Simulation summary

With DFT (r2SCAN), we obtain for TiFe2Ir [F-43m] a plasma frequency of 3.07 eV, a root-mean-square Fermi velocity of 3.90 ×10⁵ m/s, an electrical resistivity times electron MFP of 24.0 ×10⁻¹⁶ Ω m² and a degree of spin polarization of the current of 68 %.
With r²SCAN+rVV10 shifted to the HSE06 gap, we obtain for C8H16N2O2S2 [P2_1/c, no. 14] a photon energy at which the direct absorption coefficient reaches 1 μm⁻¹ of 3.53 eV, a calculated absorption onset energy minus bandgap of 0.58 eV, a photon energy at which the direct absorption coefficient reaches 10 μm⁻¹ of 4.00 eV, a direct contribution to the absorption coefficient at 589 nm of 0.00 per μm and a photovoltaic efficiency limit of a 0.5 μm film from direct optical transitions of 1.5 %.
With DFT (r2SCAN), we obtain for Zr2Co3Pt3 [Pmmm] a plasma frequency of 3.62 eV, a root-mean-square Fermi velocity of 5.11 ×10⁵ m/s, an electrical resistivity times electron MFP of 21.7 ×10⁻¹⁶ Ω m², a minimum plasma energy ħω_p of 2.83 eV, a maximum plasma frequency of 4.15 eV and a ρ × λ (best axis) of 16.0 ×10⁻¹⁶ Ω m².
With hybrid DFT (HSE06), we obtain for NaTaTeO6 [P-31c] a calculated direct band gap of 4.36 eV, a calculated E_gap with SO coupling of 4.22 eV and a calculated SOC-corrected minimum direct gap of 4.32 eV.
Calculations on Ag2PdCa3 [P4/mmm, no. 123] with DFT (r2SCAN) yield an average partial charge on calcium by Bader partitioning of 1.34 e, an average partial charge on palladium by Bader partitioning of -1.50 e and an average partial charge on silver by Bader partitioning of -1.25 e.
Calculations on Sn3Ga2Y3 [Cmcm, no. 63] with DFT (r2SCAN) yield a ρλ product along the least favorable axis of 28.5 ×10⁻¹⁶ Ω m².
Calculations on Pu2PaLi3Te6 [C2/m, no. 12] with r²SCAN+rVV10 yield a μ_Pa of 1.17 Bohr magnetons and a μ_Pu of 5.19 Bohr magnetons.
Calculations on Rb2Sn2NH3 [P2_1/c, no. 14] with r²SCAN+rVV10 yield an E_f of -0.4 eV per atom.
With DFT (r2SCAN), we obtain for Ir2Rh3Mg [C2/m, no. 12] a calculated E_gap with SO coupling of 0.00 eV.
Calculations on Pu2YF11 [Ibam, no. 72] with r²SCAN+U yield an average partial charge on yttrium by Bader partitioning of 2.46 e, an average partial charge on plutonium by Bader partitioning of 2.84 e and an average partial charge on fluorine by Bader partitioning of -0.74 e.
With DFT (r2SCAN), we obtain for Ga3AuLa2 [Fmmm, no. 69] a Fermi-level density of states of 0.66 per eV per atom.
Calculations on PdNiLa2As2 [P-6m2, no. 187] with DFT (r2SCAN) yield a first-neighbor distance r(Ni–As) of 2.48 Å, a first-neighbor distance r(Pd–As) of 2.48 Å and a first-neighbor distance r(La–As) of 3.18 Å.